{"formula": "Mo2Fe2IrPt2", "sg": "I4/mmm", "xc": "r2SCAN", "ΔEf [eV atom⁻¹]": -0.26}